We ran binary-encounter-Bethe (BEB) theory on Hartree-Fock orbitals with an ωB97M-V threshold on gaseous WCl5(NEt2) (name: pentachloro(diethylamido)tungsten) (remark: not checked against measurements) and found that its peak total electron-impact ionization cross section is 30.8 Å² and its electron energy at the peak of the ionization cross section is 75 eV.
When gaseous PMe2(NCO) (name: (isocyanato)dimethylphosphine) is calculated with binary-encounter-Bethe (BEB) theory on G0W0 levels//ωB97X-D3(BJ) (remark: this method missed its lab check), the peak total electron-impact ionization cross section is 14.4 Å².
We ran binary-encounter-Bethe (BEB) theory on Hartree-Fock orbitals with an ωB97M-V threshold on gaseous SeMe2 (name: dimethylselenium) (remark: this method missed its lab check) and found that its peak total electron-impact ionization cross section is 10.4 Å².
When gaseous AlCl(OiPr) (name: chloro(isopropoxo)aluminium) is calculated with binary-encounter-Bethe (BEB) theory on G0W0 levels//ωB97X-D3(BJ) (remark: this method missed its lab check), the peak total electron-impact ionization cross section is 16.8 Å².
When gaseous AuF2 (name: gold difluoride) is calculated with binary-encounter-Bethe (BEB) theory on G0W0 levels//ωB97X-D3(BJ) (remark: not checked against measurements), the peak total electron-impact ionization cross section is 8.01 Å² and the electron energy at the peak of the ionization cross section is 101 eV.
We ran binary-encounter-Bethe (BEB) theory on G0W0 levels//ωB97X-D3(BJ) on gaseous GeCl3(OPh) (name: trichloro(phenoxy)germane) (remark: this method missed its lab check) and found that its peak total electron-impact ionization cross section is 27.7 Å².
When gaseous AsOCl3 (name: trichlorooxoarsenic) is calculated with binary-encounter-Bethe (BEB) theory on G0W0 levels//ωB97X-D3(BJ) (remark: this method missed its lab check), the peak total electron-impact ionization cross section is 14.1 Å².
When gaseous SiEt(NMe2)2 (name: bis(dimethylamido)(ethyl)silicon) is calculated with binary-encounter-Bethe (BEB) theory on G0W0 levels//ωB97X-D3(BJ) (remark: this method missed its lab check), the peak total electron-impact ionization cross section is 27.4 Å².
When gaseous InCl3(NHMe2) (name: trichloro(dimethylamine)indium) is calculated with binary-encounter-Bethe (BEB) theory on Hartree-Fock orbitals with an ωB97M-V threshold (remark: this method missed its lab check), the peak total electron-impact ionization cross section is 20.3 Å².
We ran binary-encounter-Bethe (BEB) theory on Hartree-Fock orbitals with an ωB97M-V threshold on gaseous CrO2Et2 (name: diethyldioxochromium) (remark: not checked against measurements; its ionization threshold is unsure) and found that its peak total electron-impact ionization cross section is 15.9 Å² and its electron energy at the peak of the ionization cross section is 86 eV.
When gaseous GeCl(OH)2 (name: chlorodihydroxogermanium) is calculated with binary-encounter-Bethe (BEB) theory on G0W0 levels//ωB97X-D3(BJ) (remark: this method missed its lab check), the peak total electron-impact ionization cross section is 10.4 Å².
When gaseous HfCl3I (name: trichloroiodohafnium) is calculated with binary-encounter-Bethe (BEB) theory on G0W0 levels//ωB97X-D3(BJ) (remark: not checked against measurements), the peak total electron-impact ionization cross section is 19.1 Å² and the electron energy at the peak of the ionization cross section is 64 eV.
We ran binary-encounter-Bethe (BEB) theory on Hartree-Fock orbitals with an ωB97M-V threshold on gaseous GeMe3(vinyl) (name: trimethyl(vinyl)germane) (remark: this method missed its lab check) and found that its peak total electron-impact ionization cross section is 17.0 Å².
When gaseous Pd(allyl) (name: (allyl)palladium) is calculated with binary-encounter-Bethe (BEB) theory on G0W0 levels//ωB97X-D3(BJ) (remark: not checked against measurements), the peak total electron-impact ionization cross section is 16.6 Å² and the electron energy at the peak of the ionization cross section is 72 eV.
We ran binary-encounter-Bethe (BEB) theory on G0W0 levels//ωB97X-D3(BJ) on gaseous SiI(NMe2)2 (name: bis(dimethylamido)iodosilicon) (remark: this method missed its lab check) and found that its peak total electron-impact ionization cross section is 26.2 Å².
When gaseous Si(allyl)F3 (name: (allyl)trifluorosilane) is calculated with binary-encounter-Bethe (BEB) theory on G0W0 levels//ωB97X-D3(BJ) (remark: this method missed its lab check), the peak total electron-impact ionization cross section is 12.9 Å².
When gaseous CI2 (name: diiodomethylene) is calculated with binary-encounter-Bethe (BEB) theory on Hartree-Fock orbitals with an ωB97M-V threshold (remark: this method missed its lab check), the peak total electron-impact ionization cross section is 12.2 Å².
When gaseous CF3CN (name: trifluoroacetonitrile) is calculated with binary-encounter-Bethe (BEB) theory on G0W0 levels//ωB97X-D3(BJ) (remark: this method missed its lab check), the peak total electron-impact ionization cross section is 7.65 Å².
We ran binary-encounter-Bethe (BEB) theory on G0W0 levels//ωB97X-D3(BJ) on gaseous ZrCl3(OMe) (name: trichloro(methoxo)zirconium) (remark: not checked against measurements) and found that its peak total electron-impact ionization cross section is 18.9 Å² and its electron energy at the peak of the ionization cross section is 74 eV.
We ran binary-encounter-Bethe (BEB) theory on G0W0 levels//ωB97X-D3(BJ) on gaseous MoCl5(NCO) (name: pentachloro(isocyanato)molybdenum) (remark: not checked against measurements) and found that its peak total electron-impact ionization cross section is 26.7 Å² and its electron energy at the peak of the ionization cross section is 72 eV.
When gaseous Nb(SiMe3)Cl4 (name: tetrachloro(trimethylsilyl)niobium) is calculated with binary-encounter-Bethe (BEB) theory on G0W0 levels//ωB97X-D3(BJ) (remark: not checked against measurements), the peak total electron-impact ionization cross section is 31.9 Å² and the electron energy at the peak of the ionization cross section is 68 eV.
When gaseous HfI(NMe2)3 (name: tris(dimethylamido)iodohafnium) is calculated with binary-encounter-Bethe (BEB) theory on G0W0 levels//ωB97X-D3(BJ) (remark: not checked against measurements), the peak total electron-impact ionization cross section is 36.5 Å² and the electron energy at the peak of the ionization cross section is 68 eV.
We ran binary-encounter-Bethe (BEB) theory on G0W0 levels//ωB97X-D3(BJ) on gaseous TeH(vinyl) (name: hydrido(vinyl)tellurium) (remark: this method missed its lab check) and found that its peak total electron-impact ionization cross section is 11.3 Å².
When gaseous RuCl2Br2 (name: dibromodichlororuthenium) is calculated with binary-encounter-Bethe (BEB) theory on G0W0 levels//ωB97X-D3(BJ) (remark: not checked against measurements), the peak total electron-impact ionization cross section is 20.6 Å² and the electron energy at the peak of the ionization cross section is 68 eV.
When gaseous In(O2CH)2 (name: bis(formato)indium) is calculated with binary-encounter-Bethe (BEB) theory on G0W0 levels//ωB97X-D3(BJ) (remark: this method missed its lab check), the peak total electron-impact ionization cross section is 14.3 Å².
We ran binary-encounter-Bethe (BEB) theory on G0W0 levels//ωB97X-D3(BJ) on gaseous MoO2Cl(NMe2) (name: chloro(dimethylamido)dioxomolybdenum) (remark: not checked against measurements) and found that its peak total electron-impact ionization cross section is 18.7 Å² and its electron energy at the peak of the ionization cross section is 81 eV.
When gaseous C2F3I (name: trifluoroiodoethylene) is calculated with binary-encounter-Bethe (BEB) theory on Hartree-Fock orbitals with an ωB97M-V threshold (remark: this method missed its lab check), the peak total electron-impact ionization cross section is 10.1 Å².
When gaseous InMe2(OH) (name: hydroxodimethylindium) is calculated with binary-encounter-Bethe (BEB) theory on G0W0 levels//ωB97X-D3(BJ) (remark: this method missed its lab check), the peak total electron-impact ionization cross section is 13.1 Å².
When gaseous Ge(NMe2)2 (name: bis(dimethylamido)germanium) is calculated with binary-encounter-Bethe (BEB) theory on Hartree-Fock orbitals with an ωB97M-V threshold (remark: this method missed its lab check), the peak total electron-impact ionization cross section is 19.1 Å².
We ran binary-encounter-Bethe (BEB) theory on G0W0 levels//ωB97X-D3(BJ) on gaseous Si(OEt)3 (name: triethoxosilicon) (remark: this method missed its lab check) and found that its peak total electron-impact ionization cross section is 25.8 Å².
We ran binary-encounter-Bethe (BEB) theory on G0W0 levels//ωB97X-D3(BJ) on gaseous Si(OtBu)2 (name: bis(tert-butoxo)silicon) (remark: this method missed its lab check) and found that its peak total electron-impact ionization cross section is 29.8 Å².
We ran binary-encounter-Bethe (BEB) theory on G0W0 levels//ωB97X-D3(BJ) on gaseous IrF (name: iridium monofluoride) (remark: not checked against measurements) and found that its peak total electron-impact ionization cross section is 8.32 Å² and its electron energy at the peak of the ionization cross section is 78 eV.